Simulation summary

rev-vdW-DF2//r2SCAN+rVV10 predicts that the reaction Ge-H* + Si2H6 → Ge-SiH2(SiH3)* + H2 on Ge(100)-(2×1), with one H on each dimer atom (1.28 nm² cell) (remark: not checked against measurements; other bonds change too) has a reaction energy (from the separated reactants to the adsorbed products) of -0.51 eV, a reaction energy (from the separated reactants to the separated products) of -0.47 eV and a desorption energy of the gaseous product of 0.04 eV.
transition-state theory on r2SCAN+rVV10 predicts that HfCl4 adsorbed on a full inhibitor layer of 1-octanethiol (bound by OctSH → C8H17S* + ½ H2; 6.1 per nm²) on W (110), bare (1.48 nm² supercell, gas pressure 10 Pa) (remark: not checked against measurements; with estimated vibrations) has a log10 of the equilibrium fractional coverage by the intact molecule, ignoring reactions (250 °C) of -10.7.
rev-vdW-DF2//r2SCAN+rVV10 predicts that the reaction [C6H5O]* + HfCl4 → Cl* + [C6H5O]HfCl3 at a full inhibitor layer of phenol (bound by phenol + OH* → C6H5O* + H2O; 4.1 per nm²), less one molecule per cell, on a-SiO2 slab with 4.1 surface OH per nm² (surface cell area 1.45 nm²) (remark: not checked against measurements; one patch of a glass that a learned potential made; the slab has a lower form) has a reaction energy (from the separated reactants to the adsorbed products) of -0.07 eV and a reaction energy (from the separated reactants to the separated products) of 0.60 eV.
transition-state theory on ωB97M-V//r2SCAN+rVV10 predicts that the reaction O-H* + Hf(NEtMe)4 → O-Hf(NEtMe)3* + HNEtMe (Hf(NEtMe)4 = tetrakis(ethylmethylamido)hafnium) at a full inhibitor layer of aniline (bound by aniline + OH* → C6H6N* + H2O; 4.2 per nm²), less one molecule per cell, on a-HfO2 slab with 6.7 surface OH per nm² (1.19 nm² supercell, gas pressure 10 Pa) (remark: not checked against measurements; a surface atom is drawn up, over an unknown barrier; an unconfirmed saddle; crowded by its periodic images; one patch of a glass that a learned potential made; with estimated vibrations) has a log10 of the net rate per site in s⁻¹, ignoring competing reactions (150 °C) of -8.3, a log10 of the net rate per site in s⁻¹, ignoring competing reactions (250 °C) of -7.6 and a log10 of the net rate per site in s⁻¹, ignoring competing reactions (350 °C) of -7.1.
transition-state theory on r2SCAN+rVV10 predicts that HfCl4 adsorbed on a full inhibitor layer of butanethiol (bound by BuSH → C4H9S* + ½ H2; 5.7 per nm²), less one molecule per cell, on Ru(0001), with a quarter layer of O in hcp hollows (2×2) (1.76 nm² cell, gas at 10 Pa) (remark: not checked against measurements; the reference layer relaxed to a lower form; with estimated vibrations) has a log10 of the equilibrium fractional coverage by the intact molecule, ignoring reactions (250 °C) of -10.0.
transition-state theory on ωB97M-V//r2SCAN+rVV10 gives the reaction Ru(cymene)(chd·H)* + H2 → Ru(chd·H)(H2)* + cymene (with the co-reactant's H-H bond parted) on amorphous Si3N4 with 4.3 NH2 and 4.3 NH per nm², carrying the product of N-H* + Ru(cymene)(chd) → N-Ru(cymene)(chd·H)* (1.16 nm² supercell, gas pressure 10 Pa) (remark: not checked against measurements; its edge-sharing tetrahedra may be unusually reactive; one patch of a glass that a learned potential made; the reference surface relaxed to a lower form; the slab has a lower form; the surface rearranged as it relaxed; with estimated vibrations) a log10 of the rate constant of desorption of the gaseous product in s⁻¹ (250 °C) of 12.7.
transition-state theory on r2SCAN+rVV10 gives the reaction WF6 → WF5* + F* at a full inhibitor layer of bis(dimethylamino)dimethylsilane (bound by SiMe2(NMe2)2 + H* → SiC4H12N* + C2H7N; 1.8 per nm²) on a-Al2O3 slab with 7.2 surface OH per nm² (1.11 nm² supercell, gas pressure 10 Pa) (remark: not checked against measurements; a product has no bond to the surface, and might desorb; a surface atom is drawn up, over an unknown barrier; from a constrained structure, not a true saddle; one patch of a glass that a learned potential made; other bonds change too; the slab has a lower form; the top may be a constrained point on the way into the layer; with estimated vibrations) a log10 of the net rate per site in s⁻¹, ignoring competing reactions (250 °C) of 0.3, a log10 of the net rate per site in s⁻¹, ignoring competing reactions (400 °C) of 0.0 and a log10 of the net rate per site in s⁻¹, ignoring competing reactions (550 °C) of -0.3.
rev-vdW-DF2//r2SCAN+rVV10 predicts that MoF6 adsorbed on hydroxylated wurtzite ZnO(0001), with 5.6 bridging OH per nm² (1.08 nm² cell) (remark: not checked against measurements; includes a rearrangement of the surface; the polar slab has an unscreened field) has a molecular adsorption energy (negative if bound) of -2.82 eV.
transition-state theory on optB88-vdW//r2SCAN+rVV10 (no better than guessing on published processes) predicts that the initial uptake of TiI4 with no inhibitor on bare copper(111) versus amorphous SiO2, OH coverage 4.1 nm⁻² (p_precursor = 10 Pa) (remark: r2SCAN+rVV10 missed its lab check on sticking probabilities; first steps on ideal surfaces, not a film's selectivity; one patch of a glass that a learned potential made; the limits are for a further step that takes 1 s or no time; the slab has a lower form; this approach missed its lab check on selectivity; uptake on Cu(111) may be too high; uptake on SiO2 may be too low) has a lower limit of log10 of the uptake rate on Cu(111) over that on SiO2 (550 °C) of -0.6 and a upper limit of log10 of the uptake rate on Cu(111) over that on SiO2 (550 °C) of 2.7.
optB88-vdW//r2SCAN+rVV10 gives the reaction [C4H7O2]* + MoO2Cl2 → Cl* + [C4H7O2]MoO2Cl* at a full inhibitor layer of butanoic acid (bound by nPrCOOH → C4H7O2* + ½ H2; 5.6 per nm²) on clean TiN(100) (surface cell area 1.78 nm²) (remark: not checked against measurements; from a constrained structure, not a true saddle; the constraint may raise the top) a transition-state energy (relative to the separated reactants) of 1.12 eV.
r2SCAN+rVV10 gives the reaction Ru(EtCp)(dmpd) → Ru(EtCp)* + dmpd* (Ru(EtCp)(dmpd) = (2,4-dimethylpentadienyl)(ethylcyclopentadienyl)ruthenium) on Co (0001), bare (surface cell area 0.84 nm²) (remark: not checked against measurements) a reaction energy (from the separated reactants to the adsorbed products) of -2.48 eV.
r2SCAN+rVV10 predicts that H2 adsorbed on Si(100)-(2×1), with one H on each dimer atom, carrying the product of MoOF4 → MoOF4* (with new covalent bonds, with further changes of bonds) (surface cell area 1.18 nm²) (remark: not checked against measurements; the precursor's own reaction is doubtful) has a molecular adsorption energy (negative if bound) of -0.12 eV.